Calculated properties

RPBE predicts that W diffusion along the Σ11 (113)[1-10] symmetric tilt grain boundary in bcc Mo (remark: the same calculation in r2SCAN missed its lab check) has a segregation energy relative to the most stable site in bulk Mo (negative = favourable) of 0.01 eV.